* Zr4PtGa [#97]: r2SCAN+SOC volume 20.2 Å³/atom